First-principles data

Within PBEsol + dilute-defect thermodynamics, Al₈Mo₃ (C2/m) (Al excess of 0.2 at.%, monoclinic cell setting with β = 101°) (remark: the same calculation in r2SCAN missed its lab check on diffusion in compounds) is found to have an E_a,eff for V_Al-mediated diffusion along [001] at 300 °C (formation + migration) of 3.64 eV and an E_a,eff for Al_i-mediated diffusion along [001] at 300 °C (formation + migration) of 4.57 eV.
Within r2SCAN + spin-orbit coupling, Lu₃SnC (Pm3̄m) (cell and coordinates from the r²SCAN meta-GGA) is found to have a ρ₀ × λ, isotropic constant electron mean free path of 20.7 ×10⁻¹⁶ Ω m².
Within optB88-vdW//rev-vdW-DF2, the reaction TiF4* → TiF3* + F* on Si-terminated C54-TiSi2(111) precovered with 17.6 Ti per nm² (1.36 nm² cell) (remark: the same calculation in rev-vdW-DF2 missed its lab check on clean surfaces' barriers; the saddle has no imaginary mode on a rigid slab; it binds differently on the clean surface) is found to have a difference in gas-referenced transition-state energy between the covered and clean surfaces (covered − clean) of -4.43 eV.
gaseous CaH2 (name: calcium dihydride) was studied in ωB97M-V without VV10//ωB97X-D3(BJ) (remark: not checked against measurements), where its static electronic polarizability (α_xx + α_yy + α_zz)/3 equals 7.06 Å^3.
Within hybrid DFT (HSE06), antimony incorporated on the aluminum sublattice (Sb_Al) in alpha-alumina (q = -1, S = 1/2, approximately C3 symmetry) is found to have a net spin magnetization summed over all Al sites of 0.04 electrons, a net spin magnetization summed over all O sites of 0.42 electrons and a net spin magnetization summed over all Sb sites of 0.54 electrons.
Within DFT (r2SCAN), Al-terminated CsCl-type RuAl(100) under a thin melt-quenched TiN layer (overlayer of 44 atoms/nm², configurational average (n = 2), 142 Å² surface supercell) (remark: not checked against measurements; a learned potential made the layer; so thin a layer can crystallize, which makes the result depend on the cell; a wider cell would probably scatter more) is found to have a share of surface-reflected electrons that conserve k∥ of 0.58 and a share of reflected electrons that change band of 0.26.
H₃PO₄-induced Si–O bond scission in Si(CH₃)(OH)₂–OSiH₃ (low-k OSG cluster model) in water (microsolvated by 3 extra waters, 1 mol/L etchant, associative route) was studied in B3LYP-D4/C-PCM (remark: this method missed its lab check), where its Gibbs free energy increase at 25 °C between the two points that define the ωB97M-V barrier equals 87.8 kJ/mol.
Within transition-state theory on optB88-vdW//r2SCAN+rVV10, the reaction Mo(PhEt)2 → C16H19Mo* + H* (by C-H scission; Mo(PhEt)2 = bis(ethylbenzene)molybdenum) at a full inhibitor layer of 3-hexyne (bound by hexyne → C6H9* + ½ H2; 3.3 per nm²), less one molecule per cell, on bare Mo(110) (1.54 nm² cell, gas at 10 Pa) (remark: not checked against measurements; a structure isn't fully relaxed; with estimated vibrations) is found to have a log10 of the reaction probability per surface collision at 250 °C of -2.8.
the aqueous conversion of [Mn(OH)3(H2O)3] (octahedral, quintet) to [Mn(OH)3(H2O)2] (square pyramidal, quintet) (liquid water as the balancing species) was studied in r2SCAN-D4/SMD//B3LYP-D4 with no outer waters (remark: not checked against measurements), where its standard free energy change ΔG° at 25 °C equals -2.3 kJ/mol.
Within transition-state theory on r2SCAN+rVV10, the reaction C5H7O2* + H2 → Hacac + H* at a full inhibitor layer of acetylacetone (enol) (bound by Hacac + OH* → C5H7O2* + H2O; 3.3 per nm²) on amorphous HfO₂ with 6.7 OH/nm² (1.19 nm² supercell, gas pressure 10 Pa) (remark: this method missed its lab check on layers' densities and losses; a lower path may exist; no saddle was found; one patch of a glass that a learned potential made) is found to have a log10 of the reaction probability per surface collision at 250 °C of -20.9.
Within rev-vdW-DF2, Al(iPr2AMD)(C₂H₅) adsorbed on NiAl(110) with mixed Al–Ni termination (iPr-amd: N,N'-diisopropylacetamidinate) is found to have a net QTAIM charge on the adsorbate of 0.40 e, a work function change upon adsorption at one adsorbate per 1.64 nm² of -1.03 eV and a highest harmonic vibrational frequency of the adsorbate of 3043 cm⁻¹.
the post-reactive complex for Rh(CH₂CHCH₂)₃ + SiH₄ → Rh(CH₂CHCH₂)₂(SiH₃) + CH₃CHCH₂ (silylation, gas phase) (2S+1 = 1) was studied in ωB97X-D3(BJ), where its d(Rh–C) for the bond broken by the reaction equals 2.20 Å, its Mayer bond order of the Rh–C bond broken in the reaction equals 1.11, its d(H–Si) for the bond broken by the reaction equals 2.84 Å, its Mayer bond order of the H–Si bond broken in the reaction equals 0.00, its Rh–Si distance (bond formed in the reaction) equals 2.33 Å and its Rh-Si Mayer bond order (bond formed by the reaction) equals 0.82.
The (2 2 1̄) face of WSi₂ (tungsten disilicide) (C11b structure, unreconstructed, vicinal to (110), second lowest-energy edge termination in PBEsol at midway chemical potentials, whose least coordinated atom is Si with 5 neighbours, stoichiometric) was studied in LDA on rescaled PBEsol geometries (remark: not checked against measurements), where its surface energy per unit area equals 2.73 J/m^2.
interstitial O in amorphous InGaZnO4 of low density (5.53 g/cm³) (at a site where it rests at charge 0 as a peroxide ion, with O bonded to Ga at 1.91 Å, Zn at 2.02 Å, and O bonded to Zn at 1.90 Å, In at 2.20 Å, Fermi level at the conduction band minimum, against ½O2) was studied in HSE06 (relaxed in HSE06) (remark: a learned potential made the glass; not checked against measurements, and a related check on crystals missed; one site in one model; includes a lasting rearrangement of the glass; a lower form of another sort isn't counted), where its formation energy at charge -1 equals 0.26 eV.
the cleavage of the Si-N bond in Si(NH₂)₂(OH)-NHSiH₃ (Si3N4 cluster model) by aqueous F⁻ in the presence of NH₄⁺ (microsolvated by 3 additional H2O, c(preassociated etchant) = 1 mol/L, competing associative path, not the lowest path found) was studied in LC-ωPBE-D3(BJ)/SMD//B3LYP-D4 (remark: this method missed its lab check; ωB97M-V's Si-N barriers are far below those from measured etch rates), where its ΔG‡ at 25 °C (maximum rise in G from the reactants or any prior minimum) equals 51.1 kJ/mol.
Within DFT (r2SCAN), As-doped wurtzite AlN (8.33% anion substitution) (variable-cell relaxation to zero stress, Al₄₈N₄₄As₄ supercell, single-domain state) (remark: the same calculation in r2SCAN+rVV10 missed its lab check) is found to have a piezo coefficient d33 of 4.6 pm/V, a piezo coefficient d31 of -1.8 pm/V, a piezo coefficient d15 of -2.5 pm/V and an effective d33,f of a film clamped by its substrate, along c of 3.71 pm/V.
Within r2SCAN-D4//PBE0-D3(BJ), the gas-phase reaction Zr(OtBu)4 + HF → ZrF(OtBu)3 + tBuOH (remark: not checked against measurements) is found to have a reaction enthalpy ΔH_r at T = 298 K of -48.3 kJ/mol.
Within DFT (r2SCAN), an O atom (bonded to 3 In and 1 Ga; 3.23 Å from the defect) at interstitial H (charge -1; as a hydroxyl; nearest metals In at 2.6 Å, In at 2.8 Å, In at 2.9 Å, Ga at 3.0 Å and In at 3.1 Å) in In-Ga-Zn oxide (amorphous, 2:2:1 metal atomic ratio) (remark: not checked against measurements; a learned potential made the glass; the structure isn't a minimum in HSE06; metals trap two of the electrons, and in HSE06 such forms are almost never as stable as charge +1; includes a lasting rearrangement of the glass; without the cell's charged background, about 0.2 eV higher per unit of positive charge; with the core hole its sign may differ) is found to have an initial-state O 1s core-level binding energy shift relative to the O average in the defect-free film of 0.05 eV and an initial-state oxygen 1s core-electron binding energy minus that of the same atom without the defect of 0.14 eV.
the reaction Ru(dmbd)(CO)* → Ru(dmbd)* + CO* on Ru(10-11) (dmbd: 2,3-dimethylbutadiene) was studied in harmonic transition-state theory on RPBE//rev-vdW-DF2, where its log10 of the forward rate coefficient in s⁻¹ at 200 °C equals 11.7, its log10 of the forward rate coefficient in s⁻¹ at 300 °C equals 12.0, its log10 of the forward rate coefficient in s⁻¹ at 400 °C equals 12.2 and its 300 °C reverse rate constant per site at unit coverages, log10(k/s⁻¹) equals 11.0.
An O atom (neighbours Ga at 1.83 Å (which has 4 O), In at 2.12 Å (5 O), In at 2.14 Å (6 O); 3.62 Å from the defect) at an O vacancy (charge 0; the missing O was bonded to 2 In and 1 Ga; nearest metals Ga at 1.6 Å, In at 2.0 Å, In at 2.6 Å, In at 2.9 Å and In at 3.7 Å) in amorphous indium gallium oxide with an atomic In:Ga ratio of 3:1 (broadening = 1 eV, energy calibrated to expt. ZnO peak) was studied in r2SCAN with a full core hole (remark: such values missed their lab check; a learned potential made the glass), where its O K-edge absorption onset at a cross section of 0.25 Mb equals 531.93 eV, its centroid energy of the O K-edge absorption spectrum between 528 and 548 eV equals 538.32 eV, its position of the 1st of 2 absorption peaks at the O K edge equals 534.0 eV and its hν at the 2nd of 2 O K-edge absorption maxima equals 536.6 eV.
Within HSE06-D3(BJ)//r2SCAN+rVV10, the reaction Mg-O-H* + Hf(NMe2)4 → Mg-O-Hf(NMe2)3* + HNMe2 (next cycle's ligand exchange; following O-H* + MgCp2 → O-Mg(C5H5)* + CpH and then O-Mg(C5H5)* + H2O → O-Mg(OH)* + CpH; the grafted Mg is bonded to two O and one OH of the surface) on SiO₂(101) surface (α-cristobalite) bearing 4.9 OH/nm² as single silanols (1.63 nm² supercell) (remark: not checked against measurements; other bonds change too; the reference surface relaxed to a lower form) is found to have a binding energy before reaction (negative if bound) of -1.83 eV.
Within PW6B95-D3(BJ)//ωB97X-D3(BJ), the gas-phase protolysis SiH2Cl2 + HCOOH → SiHCl2OCHO + H2 (remark: the same calculation in ωB97M-V missed its lab check on activation energies) is found to have an enthalpy barrier at 298 K with respect to the free reactants on the singlet potential energy surface of 86.3 kJ/mol.
Within ωB97M-V//ωB97X-D3(BJ), gaseous Zr(OEt) (name: ethoxozirconium) is found to have a weight of Zr-centered 5s orbitals in the vertical-ionization hole orbital of 87 %, a weight of Zr-centered 4d orbitals in the vertical-ionization hole orbital of 9 %, a vacated-MO fraction outside the free atoms' occupied AO shells (vertical ionization) of 4 % and a r_rms (ionized orbital, vertical ionization) of 2.1 Å.
gaseous YI2 (name: yttrium diiodide) was studied in ωB97M-V without VV10//ωB97X-D3(BJ) (remark: not checked against measurements), where its static electronic polarizability (α_xx + α_yy + α_zz)/3 equals 22.3 Å^3.